Computed values

| formula | space group | system | method | remark | result |
|---|---|---|---|---|---|
| InGaZnO4 | P2/m | Hf–vacancy complex (Hf_In–V_In), Ga and Zn ordered in rows, charge -1, spin 1/2, on the In site with 6 O at a mean 2.19 Å and the In site with 6 O at a mean 2.19 Å, about C1 symmetry, nucleus: O with 1 Zn at 2.02 Å and 2 In at 2.23 Å, with the most spin | r²SCAN on HSE06 geometries | - | quadrupole coupling eQVzz/h of ¹⁷O -12.2 MHz; net spin on the atom (in its Voronoi cell) 0.796 electrons |
| monoclinic HfO2 | - | Fe interstitial (Fe_i), charge -1, spin 1/2, about C1 symmetry, nucleus: O with 4 Hf at 2.18 to 2.26 Å and 1 Fe at 2.20 Å, 2.2 Å from the atom with the most spin | r²SCAN on HSE06 geometries | - | quadrupole coupling eQVzz/h of ¹⁷O -1.18 MHz; net spin on the atom (in its Voronoi cell) 0.030 electrons |
| alpha-quartz SiO2 | P3221 | Mg on Si's site next to interstitial F, charge -2, spin 1/2, about C1 symmetry, nucleus: O with 2 Si at 1.59 to 1.69 Å, 2.34 Å from the atom with the most spin | r²SCAN on HSE06 geometries | - | quadrupole coupling eQVzz/h of ¹⁷O -4.36 MHz; net spin on the atom (in its Voronoi cell) 0.063 electrons |
| alpha-Al2O3 | - | Mg–H complex (Mg_Al–H_i), charge +2, spin 1, about C1 symmetry, nucleus: O with 3 Al at 1.90 to 1.99 Å, with the most spin | r²SCAN on HSE06 geometries | - | quadrupole coupling eQVzz/h of ¹⁷O -10.8 MHz; net spin on the atom (in its Voronoi cell) 0.716 electrons |
| HfZrO4 | Pc | interstitial N, polar orthorhombic phase, Hf and Zr in alternate (001) planes, charge -2, spin 1/2, about C1 symmetry, nucleus: O with 2 Zr at 2.03 to 2.61 Å and 2 Hf at 2.08 to 2.15 Å, 2.55 Å from the atom with the most spin | DD-PBE0 on HSE06 geometries | this charge is never the stable one; the sign means little, as η is near 1 | quadrupole coupling eQVzz/h of ¹⁷O 0.48 MHz |